Task: estimate the DFT-r2SCAN result for MgPtSi (Pnma, no. 62).
Answer: reflectance (450 nm) 40 %, reflectance (550 nm) 56 %, reflectance (633 nm) 62 % and reflectance (650 nm) 61 %

Task: estimate the r²SCAN+rVV10 result for Rb2HfBr2F4 (I4/mmm, no. 139).
Answer: formation energy -3.1 eV per atom

Q: What does r²SCAN+rVV10 give for Na2PaNpTe4 (P2/m, no. 10)?
A: The mean Bader charge (Na) is 0.85 e, the mean Bader charge (Pa) is 1.77 e, the mean Bader charge (Np) is 1.60 e and the mean Bader charge (Te) is -1.27 e.

Task: estimate the DFT-r2SCAN result for Sc2Ga2Te (R-3m, no. 166).
Answer: mean Bader basin volume (Sc) 12.3 Å³, mean Bader basin volume (Ga) 22.4 Å³ and mean Bader basin volume (Te) 37.4 Å³